{"formula": "Pd₆BBi₂", "sg": "Fm-3m, no. 225", "xc": "vdW-DF", "remark": "doubtful: it includes the strain energy of another functional's geometry", "E_form [eV atom⁻¹]": -0.14}
{"formula": "ordered Ta₀.₅Nb₀.₅P₂", "sg": "P-1, no. 2", "xc": "GGA-PBEsol", "E_form [eV atom⁻¹]": -0.78}
{"formula": "PbZnTe₂", "sg": "R3m, no. 160", "case": "two-dimensional (2D) nanosheet, 1L nanosheet", "xc": "N12", "remark": "doubtful: it includes the strain energy of another functional's geometry", "E_form [eV atom⁻¹]": -0.21}
{"formula": "ScZr₂Zn₃", "sg": "P4/mmm, no. 123", "xc": "r2SCAN meta-GGA", "E_form [eV atom⁻¹]": -0.35}
{"formula": "Nb₂WSe₆", "sg": "C2/m, no. 12", "xc": "HSE06+D3(BJ)", "remark": "doubtful: it includes the strain energy of another functional's geometry", "E_form [eV atom⁻¹]": -0.75}
{"formula": "In₂SbSe", "sg": "P4/mmm, no. 123", "xc": "r2SCAN meta-GGA", "E_form [eV atom⁻¹]": -0.35}
{"formula": "Cd₄MgZnS₆", "sg": "P1, no. 1", "xc": "PET-OMat-S (machine-learned potential)", "E_form [eV atom⁻¹]": -0.80}
{"formula": "Hf₃TiBi₂P₂", "sg": "P3m1, no. 156", "xc": "r2SCAN+SOC", "remark": "doubtful: it includes the strain energy of another functional's geometry", "E_form [eV atom⁻¹]": -0.89}
{"formula": "Ti4Ir2Co4NiPtAl4", "sg": "I-42m", "xc": "PET-OMat-S (machine-learned potential)", "E_form [eV atom⁻¹]": -0.75}
{"formula": "La₄YSe₅", "sg": "I4/mmm, no. 139", "xc": "DFT-LDA", "remark": "doubtful: it includes the strain energy of another functional's geometry", "E_form [eV atom⁻¹]": -1.98}
{"formula": "PtZn₃", "sg": "Pmmn, no. 59", "xc": "optB88-vdW", "remark": "doubtful: it includes the strain energy of another functional's geometry", "E_form [eV atom⁻¹]": -0.38}
{"formula": "Ni3Sn-type La3Al", "sg": "P63/mmc", "xc": "GGA-PBEsol", "E_form [eV atom⁻¹]": -0.22}